First-principles data

formula  symmetry  functional  computed energy band gap [eV]
monoclinic SrB2Se4  No. 14  hybrid DFT (HSE06)  3.10